DFT results

OFR2 gives monoclinic CdIn₂GeSbAs₃ (No. 8) a V/N of 28 Å^3/atom.